Crystal  Symmetry  Method  G [GPa]  Young's modulus (Y) [GPa]  Poisson's ratio ν  D_calc [g cm⁻³]  Inverse volume compressibility [GPa]  Universal elastic anisotropy (A_U)
AgInTeSe  I212121  r²SCAN+rVV10  12.8  35.3  0.38  5.86  48.0  1.0
Ag3Ni3TeO8  C2/m  r²SCAN+U  30.0  82.9  0.38  6.43  111  16
ordered Ba1.5Sr1.5Mg  Immm  r2SCAN meta-GGA  8.5  20.9  0.22  2.97  12.6  0.49
barium dysprosium copper oxide (BaDy2CuO5)  Pnma  r2SCAN meta-GGA  72.9  186  0.27  8.21  135  0.33
Tm-Ni-Ga compound TmNi3Ga2  P6/mmm  r2SCAN meta-GGA  70.6  182  0.29  9.33  143  0.05
CaMg3GeN4  I41/a  r2SCAN meta-GGA  63.1  160  0.27  3.52  116  0.25
Hf2Zn2In  Cmmm  r2SCAN meta-GGA  71.2  178  0.25  10.9  117  0.31
palladium gold arsenide (Pd3AuAs8)  R-3  r2SCAN meta-GGA  57.2  148  0.29  8.24  117  0.67